Calculated properties

SrTiV2O8 in C2/m was studied in r2SCAN meta-GGA, where its K/G equals 1.72, its longitudinal sound velocity equals 5.60 km/s, its shear-wave speed cs equals 3.21 km/s, its vm equals 3.56 km/s, its T_Debye equals 436 K and its minimum lattice thermal conductivity equals 1.1 W/m·K.
CuGe2As3 in Cc was studied in r2SCAN meta-GGA, where its K/G equals 1.70, its longitudinal sound velocity equals 4.86 km/s, its shear-wave speed cs equals 2.79 km/s, its vm equals 3.10 km/s, its T_Debye equals 330 K and its minimum lattice thermal conductivity equals 0.74 W/m·K.